{"compound": "N replacing O near the interface of an amorphous Al2O3 layer on amorphous InGa3Zn2O8", "system": "0.2 Å into the a-InGa3Zn2O8 from interface 1", "method": "TASK", "remark": "one site in one model; a metastable level in HSE06; the glass itself may hold the carrier; the same calculation in HSE06 missed its lab check", "(+1/0) charge transition level above the VBM of amorphous InGa3Zn2O8 [eV]": 0.39}
{"compound": "interstitial O near the interface of amorphous HfO2 on amorphous InGa3Zn2O8", "system": "5.9 Å into the amorphous InGa3Zn2O8 from interface 1, bonded to 1 Ga + 1 O + 1 Zn at charge 0, bonded to 3 Ga at charge -2", "method": "r2SCAN meta-GGA", "remark": "one site in one model; a metastable level in HSE06; the glass itself may hold the carrier; includes a wider rearrangement of the stack; the defect moves or rebonds away from this site; not converged with the cell's size; its depth differs with its charge; the same calculation in HSE06 missed its lab check", "(-1/-2) charge transition level above the VBM of amorphous InGa3Zn2O8 [eV]": 0.54}